formula; case; method; remark; transition-state energy relative to the adsorbed reactant [eV]
IrCl(CO)* → Ir(CO)* + Cl* on Ir(111); -; r²SCAN+rVV10//rev-vdW-DF2; the same calculation in rev-vdW-DF2 missed its lab check; 0.76
reaction CH3C(CH2)C(CH3)CH2O* → dmbd* + O* on Ru(10-15); dmbd: 2,3-dimethylbutadiene; r²SCAN+rVV10//rev-vdW-DF2; the same calculation in rev-vdW-DF2 missed its lab check; 0.78